Compound  Symmetry  System  Theory  Result
Sc₈P₃S₄O  R-3m  B_S center (site 1 of 2), 1 in 8  PBEsol  density of states within about 0.4 eV of the Fermi level 0.349 states/eV per atom
Au  C2/m  (110) surface, 9.9 Å film  r2SCAN  density of states within about 0.4 eV of the Fermi level 0.281 states/eV per atom
AsS  C2/m  neutral Fᵢ center, 36-atom cell  LDA  density of states within about 0.4 eV of the Fermi level 0.119 states/eV per atom
V₆MnIn  Pm-3  -  MS1  density of states within about 0.4 eV of the Fermi level 0.959 states/eV per atom
MgNi₄Ga₃  R-3m  -  PBEsol  density of states within about 0.4 eV of the Fermi level 0.480 states/eV per atom
Chevrel phase CaMo₆Se₈  -  -  N12  density of states within about 0.4 eV of the Fermi level 0.446 states/eV per atom
Hf₃TiSe₄Te₄  P3m1  neutral Ti_Te center (site 2 of 4), 36-atom cell  rVV10  density of states within about 0.4 eV of the Fermi level 0.525 states/eV per atom
Ba₂MoCrO₆  Fm-3m  Sc_Mo center, 1 in 4  HISS  density of states within about 0.4 eV of the Fermi level 0.074 states/eV per atom; spin polarisation near the Fermi level -99.92 %; net spin moment of the cell 11 μB; largest spin moment on one atom 2.593 μB
Ti₂As  P31m  Hf_Ti center (11-fold site), 1 in 18  r2SCAN  density of states within about 0.4 eV of the Fermi level 0.929 states/eV per atom
NbPtCu4  F-43m  Zn substituting for Cu, 1 in 16  HISS  density of states within about 0.4 eV of the Fermi level 0.325 states/eV per atom
Sc₃HfC₂S₂  P3m1  -  OFR2  density of states within about 0.4 eV of the Fermi level 0.266 states/eV per atom
Sr₂MgAg₄Ga₃  P-4m2  neutral Mg_Ag center (site 1 of 3), 30-atom cell  PBEsol  density of states within about 0.4 eV of the Fermi level 0.511 states/eV per atom
ZrMoS4  P-3m1  neutral S vacancy (site 3 of 4), 48-atom cell  HSE06  density of states within about 0.4 eV of the Fermi level 0.209 states/eV per atom
Sc₄CuTe  P2₁/m  S_Te center, 1 in 4  PBEsol  density of states within about 0.4 eV of the Fermi level 1.102 states/eV per atom
HfTi₂VN₄  P4mm  neutral Vac_N center (next to 1 Hf, 1 Ti and 4 V), 32-atom cell  r2SCAN  density of states within about 0.4 eV of the Fermi level 0.443 states/eV per atom
WMn₂  P6₃/mmc  Mg_Mn center (site 1 of 2), 1 in 24  PBEsol  density of states within about 0.4 eV of the Fermi level 1.258 states/eV per atom
Zr₃In₂Al  P4/mmm  neutral Al_Zr center (next to 8 In and 4 Zr), 24-atom cell  r2SCAN  density of states within about 0.4 eV of the Fermi level 0.555 states/eV per atom
TiRh₄Al₃  P4/mmm  -  PBEsol  density of states within about 0.4 eV of the Fermi level 0.558 states/eV per atom
Hf7TiC8  C2/m  Sc substituting for Hf (site 4 of 4), 14.3% Sc  r2SCAN  density of states within about 0.4 eV of the Fermi level 0.195 states/eV per atom
YbPdTl  P31m  -  HSE06  density of states within about 0.4 eV of the Fermi level 0.404 states/eV per atom
Ta₉Co₂S₆  P-62m  -  AM05  density of states within about 0.4 eV of the Fermi level 0.532 states/eV per atom
TaNbCAs  P-6m2  Ga substituting for As (next to 6 Nb), 1 in 8  HSE12s  density of states within about 0.4 eV of the Fermi level 0.259 states/eV per atom
Ba₂Sr₂Au₄AsP₃  C2  -  HSE06  density of states within about 0.4 eV of the Fermi level 0.124 states/eV per atom; energy of mixing from BaSrAu2P2 and BaSrAu2As2 in the I-4m2 structure 2.032 meV/atom
MnAl  Pm-3m  Co_Mn center, 1 in 16  LDA  density of states within about 0.4 eV of the Fermi level 0.936 states/eV per atom; spin polarisation near the Fermi level -71.91 %; net spin moment of the cell 26.48 μB; largest spin moment on one atom 1.996 μB
Ru3Ir  P63/mmc  -  HISS  density of states within about 0.4 eV of the Fermi level 0.610 states/eV per atom
L12 Ag3Au  Pm-3m  -  r2SCAN  density of states within about 0.4 eV of the Fermi level 0.253 states/eV per atom
Sc₃Zn₂Ga  P4/mmm  neutral V_Sc center (next to 4 Ga and 4 Zn), 24-atom cell  PBEsol  density of states within about 0.4 eV of the Fermi level 0.796 states/eV per atom
Ge₂Si₅C₅Sn₂  R3m  -  HSE06  density of states within about 0.4 eV of the Fermi level 0.107 states/eV per atom
Ca2Zn4Ga3Al  C222  Ge substituting for Ga (5-fold site), 1 in 9  HSEsol  density of states within about 0.4 eV of the Fermi level 0.267 states/eV per atom
BaNi₄O₈  R-3m  S_Ni center (site 1 of 2), 1 in 8  PBEsol  density of states within about 0.4 eV of the Fermi level 0.497 states/eV per atom; spin polarisation near the Fermi level 54.07 %; net spin moment of the cell 5.973 μB; largest spin moment on one atom 1.004 μB
MoNi₇  Fm-3m  -  PBEsol  density of states within about 0.4 eV of the Fermi level 1.390 states/eV per atom; spin polarisation near the Fermi level -19.45 %; largest spin moment on one atom 0.687 μB
β′-Mg₉Si₅  -  Al_Si center (site 2 of 3), 1 in 10  r2SCAN  density of states within about 0.4 eV of the Fermi level 0.187 states/eV per atom